Simulation summary

| Formula | Symmetry | Case | Functional | Remark | Hole effective mass m$_{h}$* harmonically averaged over directions [mₑ] |
|---|---|---|---|---|---|
| Na4SnO3 | Cc | - | GLLB-SC | - | 2.183 |
| silver plumbite | C2/c, No. 15 | -2% strain applied along the [100] axis | WC | doubtful | 0.977 |
| InO$_{7}$ScSi$_{2}$ | C2, No. 5 | - | PBEsol | - | 2.394 |
| ordered Ge$_{0.125}$Si$_{0.875}$ | Amm2, No. 38 | - | PBE | - | 0.200 |